DFT results

## rutile magnesium fluoride, As_i
HSE06 results
nearest-neighbour As–Mg distance, charge state -2: 2.45 Å
nearest-neighbour As–Mg distance, charge state -3: 2.39 Å